formula  space group  system  theory  remark  result  experiment
intermetallic RuAl  Pm-3m  (2 -1 1) surface, unreconstructed, vicinal to Al-ended (100), second lowest-energy edge termination in PBEsol at midway chemical potentials, whose least coordinated atom is Al with 4 neighbours, with 1 more Al atom per period than the crystal and its terraces would have  LDA on rescaled PBEsol geometries  not checked against measurements  surface energy (chemical potentials midway between the pure elements' limits) 2.54 J/m²  -
free-standing (001) slab of tetragonal (P42/nmc) HfO<sub>2</sub> with 5 cation layers  -  pristine surface, indexed using lattice parameters 3.6, 3.6 and 5.2 Å  LDA on r2SCAN+rVV10 geometries  not checked against measurements; it may have no barrier to the lower form; only metastable  surface energy (mean of both faces) 1.74 J/m²; energy relative to the bulk monoclinic (P21/c) phase 666.7 meV per cation; magnitude of the difference between its faces' vacuum levels 0.01 eV  -
CoSi<sub>2</sub> (cobalt silicide)  -  (223) facet, CaF2 type, unreconstructed, vicinal of (111), intact Si-Co-Si terrace layer, 2nd lowest-energy edge (PBEsol, midpoint μ), min. CN = 5 at Si, stoichiometric  LDA on rescaled PBEsol geometries  not checked against measurements  surface energy 2.14 J/m²  -
freestanding ZrO<sub>2</sub> membrane with (-111) faces and 5 cation layers, derived from the monoclinic P21/c polymorph  -  with 6 adsorbed H<sub>2</sub>O per face in a 44 Å² surface unit cell  r2SCAN+rVV10  this method missed its lab check  surface energy (mean of both faces, relative to the crystal and free H2O at 0 K) -0.92 J/m²; energy change from the bare film (per H2O taken up, negative if favorable) -1.054 eV  -
free-standing α-Ga<sub>2</sub>O<sub>3</sub>(11-20) slab (corundum, R-3c) with 5 cation layers  -  pristine surface, indexed using lattice parameters 5.0, 5.0 and 13.4 Å  r2SCAN+rVV10  not checked against measurements  surface energy (mean of both faces) 1.90 J/m²; energy relative to the bulk β (C2/m) phase 457.8 meV per cation; energy of the crystal that it was cut from relative to the bulk β (C2/m) phase -1.3 meV per cation; magnitude of the difference between its faces' vacuum levels 0.01 eV  -
freestanding Hf<sub>0.5</sub>Zr<sub>0.5</sub>O<sub>2</sub> membrane with (100) faces and 6 cation layers, derived from the monoclinic P21/c polymorph  -  ordered in alternate Hf and Zr planes, lattice relaxed in the film plane, areas from the initial cut, zero adsorbate coverage  LDA on r2SCAN+rVV10 geometries  not checked against measurements  surface energy (mean of both faces) 1.92 J/m²; energy relative to the bulk monoclinic (P21/c) phase 546.6 meV per cation; magnitude of the difference between its faces' vacuum levels 0.00 eV  -
unsupported GaN(100) film (NaCl structure, Fm-3m, 8 cation layers)  -  without adsorbed species  r2SCAN on r2SCAN+rVV10 geometries  not checked against measurements  surface energy (mean of both faces) 1.09 J/m²; energy relative to the bulk wurtzite (P63mc) phase 1081.1 meV per cation; energy of the crystal that it was cut from relative to the bulk wurtzite (P63mc) phase 929.5 meV per cation; magnitude of the difference between its faces' vacuum levels 0.00 eV  -
Al3Ti  I4/mmm  (001) surface, outer planes as cut: Al2/AlTi/Al2/AlTi at depths of 0.0/2.2/4.3/6.5 Å, axes: 3.8 × 3.8 × 8.6 Å  optB88-vdW//rev-vdW-DF2  not checked against measurements  surface energy (at mid-range chemical potentials) 1.38 J/m²  -
NbSi2  P6422  (11-21) surface, outer planes as cut: NbSi/Si/NbSi2/NbSi at depths of 0.0/0.1/0.4/0.8 Å  rev-vdW-DF2  not checked against measurements  surface energy 2.15 J/m²  -
11-cation-layer rutile (P42/mnm) SnO<sub>2</sub>(001) slab in vacuum  -  without adsorbed species  PBEsol on r2SCAN+rVV10 geometries  not checked against measurements  surface energy (mean of both faces) 1.99 J/m²; energy relative to the bulk rutile (P42/mnm) phase 508.4 meV per cation; magnitude of the difference between its faces' vacuum levels 0.00 eV  -
freestanding anatase (I41/amd) TiO<sub>2</sub> (101) slab with 4 cation layers  -  2×1 supercell, 2 × (NH substituted for O) per 39 Å² cell on each surface  LDA on r2SCAN+rVV10 geometries  not checked against measurements  surface energy (mean of both faces, relative to the crystal and free NH3 and H2O at 0 K) 1.48 J/m²; energy change from the bare film (per O replaced by NH, taking up NH3 and giving off H2O, negative if favorable) 0.841 eV  -
(223) Cu surface  Fm-3m  stepped surface with (111) terraces, unreconstructed  DFT-PBEsol  not checked against measurements  surface energy 1.77 J/m²  Cu (Fm-3m): mean surface energy 1.725 J/m² (crystal-vapour)